Computed values

Crystal  Symmetry  Functional  Remark  Result  lab value
Fe3(PO4)(OH)6·3H2O  R3m  HSE06+D3  the magnetic order is undecided  max. atomic moment 4.06 μB; magnetization 0.23 T; E(lowest non-FM order) − E(FM) -79 meV per magnetic atom  -
B₆Co₂₀Ni₃  Fm-3m, #225  r²SCAN  -  max. atomic moment 1.75 μB; magnetization 1.34 T; modulus of the electron spin polarization P(E_F) 57 %; E(lowest non-FM order) − E(FM) 55 meV per magnetic atom  -
MgNpO₆Ru  P4₂nm, #102  r²SCAN  -  max. atomic moment 1.17 μB; magnetization 0.00 T; E(lowest non-FM order) − E(FM) -19 meV per magnetic atom  -
Be₂MnO₃  Pna2₁, #33  r²SCAN+U  -  max. atomic moment 3.99 μB; magnetization 0.00 T; E(lowest non-FM order) − E(FM) -102 meV per magnetic atom  -
AgBr₂F₁₂Nb₂  P-1, #2  rev-vdW-DF2  -  max. atomic moment 0.25 μB; magnetization 0.00 T; E(lowest non-FM order) − E(FM) -13 meV per magnetic atom  -
F₆NiPd₂  P2₁/c, #14  r²SCAN+U  -  max. atomic moment 1.75 μB; magnetization 0.00 T; E(lowest non-FM order) − E(FM) -69 meV per magnetic atom  -
TaSi2N4  P63/mmc  r²SCAN  -  max. atomic moment 0.28 μB; magnetization 0.00 T; E(lowest non-FM order) − E(FM) -46 meV per magnetic atom  -
HfLaMnO₅  P2₁, #4  r²SCAN+U  -  max. atomic moment 3.35 μB  -
Ti2V3P5  Cmcm  r²SCAN+rVV10  -  max. atomic moment 1.18 μB; magnetization 0.00 T; modulus of the electron spin polarization P(E_F) 0.00 %  -
Ag₂HfO₅V  Pna2₁, #33  r²SCAN+U  -  max. atomic moment 0.69 μB; magnetization 0.00 T; E(lowest non-FM order) − E(FM) -3 meV per magnetic atom  -
Cs₃N₂Pr  P-42₁m, #113  r²SCAN  4f moments left out; the magnetic order is undecided  max. atomic moment 0.15 μB; magnetization 0.01 T; modulus of the electron spin polarization P(E_F) 20 %  -
Sc4Fe7Si6  Im-3m  r²SCAN  -  max. atomic moment 2.50 μB; magnetization 0.36 T; modulus of the electron spin polarization P(E_F) 28 %  -
Ba2RuO6  P21/c  r²SCAN  -  max. atomic moment 1.19 μB; magnetization 0.26 T; modulus of the electron spin polarization P(E_F) 54 %; E(lowest non-FM order) − E(FM) 16 meV per magnetic atom  -
CaF₆Mn₂  I4/mmm, #139  r²SCAN+U  -  max. atomic moment 4.42 μB; magnetization 0.00 T; E(lowest non-FM order) − E(FM) -5.5 meV per magnetic atom  -
BaGaN₂Ti₅  Cmcm, #63  r²SCAN  -  max. atomic moment 0.55 μB; modulus of the electron spin polarization P(E_F) 2 %; E(lowest non-FM order) − E(FM) -49 meV per magnetic atom  -
GeMn₃Nb₃SiZn  P-6, #174  r²SCAN  -  max. atomic moment 3.36 μB; magnetization 0.71 T; modulus of the electron spin polarization P(E_F) 18 %; E(lowest non-FM order) − E(FM) 39 meV per magnetic atom  -
B₄Ir₈Mn₃Os  R3m, #160  r²SCAN  the magnetic order is undecided  max. atomic moment 3.82 μB; magnetization 0.21 T; modulus of the electron spin polarization P(E_F) 22 %; E(lowest non-FM order) − E(FM) -91 meV per magnetic atom  -
IrMg₃O₆  P-31c, #163  r²SCAN  the magnetic order is undecided  max. atomic moment 1.10 μB; magnetization 0.00 T  -
spinel CoNi₂O₄  Fd-3m, #227  r²SCAN+U  -  max. atomic moment 2.72 μB; magnetization 0.17 T; modulus of the electron spin polarization P(E_F) 100 %; E(lowest non-FM order) − E(FM) -106 meV per magnetic atom  -
NiAs-type FeS  P63/mmc  r²SCAN+rVV10  -  max. atomic moment 3.23 μB; magnetization 0.00 T; E(lowest non-FM order) − E(FM) -147 meV per magnetic atom  ordered moment 4 μB (NiAs type, for Fe)
FeHfNiO₅  P-1, #2  r²SCAN+U  the magnetic order is undecided  max. atomic moment 3.70 μB; magnetization 0.50 T; E(lowest non-FM order) − E(FM) -28 meV per magnetic atom  -
Ba4CoFeN4  P21/m  r²SCAN  -  max. atomic moment 1.61 μB; magnetization 0.00 T  -
Ca₃Fe₄O₂₄V₆  P-1, #2  r²SCAN+U  -  max. atomic moment 3.98 μB; magnetization 0.00 T; E(lowest non-FM order) − E(FM) -10 meV per magnetic atom  -
Y2FeC  C2/m  r²SCAN  the magnetic order is undecided  max. atomic moment 2.57 μB; magnetization 0.29 T; modulus of the electron spin polarization P(E_F) 72 %  -